bare Co(0001), ordered monolayer of the phosphonic acid C18H39O3P (R-PO(OH)2 → RPO3* + H2, R = octadecyl), 3.17 molecules per nm², 1 per cell by rev-vdW-DF2 (remark: this kind of calculation missed its lab check; such tilts were far too large) → chain tilt angle from the surface normal 59 deg
clean Si0.5Ge0.5(100)-p(2×2) with buckled dimers, surface Si atom (bonded to Si and Ge, and to 2 O of the adsorbate; 0.8 Å below the adsorbate-free surface's top heavy atom) beside reacted O2 (split into O (on Si) and O (on Ge and Si)), coverage 0.82 per nm² by HSE06 ΔSCF on r²SCAN+rVV10 geometries (remark: one random arrangement of the alloy; other products may be lower) → EB(Si 2p3/2) (adsorbate-free surface E_vac = 0, calibrated to one experimental line) 105.61 eV, silicon 2p3/2 core-electron binding energy shift (ΔCEBE) from the same level in the substrate 1.39 eV
cyclo[C(CHCH3)CH(O)CHCHCH]* + O* → cyclo[C(CHCH2)CH(O)CHCHCH]* + OH* on Rh(100) by r²SCAN+rVV10//rev-vdW-DF2 (remark: not checked against measurements) → reaction energy for separately adsorbed reactants and products -0.41 eV
amorphous gallium zinc oxide with an atomic Ga:Zn ratio of 1:1, O atom (bonded to 1 Ga and 2 Zn; to 1 Ga and 3 Zn without the defect; 2.71 Å from the defect) at an O vacancy (charge +2; the missing O was bonded to 2 Ga and 1 Zn; nearest metals Zn at 2.1 Å, Ga at 2.1 Å, Ga at 2.5 Å, Ga at 3.1 Å and Ga at 3.7 Å) by LAK on r²SCAN geometries (remark: such values missed their lab check; a learned potential made the glass; includes a lasting rearrangement of the glass) → ¹⁷O C_Q 4.12 MHz
TiAlN2 [I41/amd], interstitial Ir, an ordered alloy by RPBE on r²SCAN geometries (remark: not checked against measurements) → Ir defect formation energy (reference: elemental bulk Ir) 8.59 eV
F⁻-induced Ge–Si bond scission in the SiGe model cluster GeH2F-SiH3 in water, 3 further explicit waters, etchant at 1 mol/L, an alternative to the lowest path found, associative path by ωB97M-V/SMD//B3LYP-D4 (remark: this method missed its lab check; rough, as a constrained structure stands in for a saddle; ωB97M-V's barriers for Ge and SiGe are far above those from measured etch rates) → effective activation Gibbs energy at 25 °C (maximum rise above the lowest preceding minimum, reactants included) 145.0 kJ/mol
O loss from MoO2Br2* to give MoOBr2* and O* on the Si-terminated (112) facet of tetragonal-phase MoSi2 already carrying 6.5 Br adatoms per nm², 1.24 nm² cell by harmonic transition-state theory on RPBE//rev-vdW-DF2 (remark: the surface itself rearranges; it may split as it lands; the layer has a lower arrangement that the search missed; the saddle has no imaginary mode on a rigid slab; may be too fast, as any rise to the separated fragments isn't counted; the reactant is unbound in this method, so this means little) → log10(k1/s⁻¹), forward step, T = 200 °C 2.0, log10(k1/s⁻¹), forward step, T = 300 °C 3.9, log10(k1/s⁻¹), forward step, T = 400 °C 5.2
a-Al2O3 on a-InGa3Zn2O8, O atom (bonded to 1 H at 0.97 Å, 1 Ga at 1.95 Å and 2 Zn at 2.02 to 2.10 Å; bonded to the added H; 2.4 Å into the amorphous InGa3Zn2O8 from the interface) at W on Ga's site with added H (charge +4; 2.5 Å into the amorphous InGa3Zn2O8 from the interface) in a stack by PBEsol ΔSCF on HSE06 geometries (remark: atoms' shifts narrowly missed their lab check; one small model of the interface; includes a wider rearrangement of the stack; an unsure alignment; a lower structure may be missing) → O 1s core-level shift with respect to the mean binding energy in the interior of a-InGa3Zn2O8 without the defect 2.67 eV, initial-state component of the O 1s binding-energy shift, referenced to the average peak position inside the pristine a-InGa3Zn2O8 2.03 eV, screening contribution to the O 1s binding-energy shift with respect to the average inside the a-InGa3Zn2O8 without the defect 0.64 eV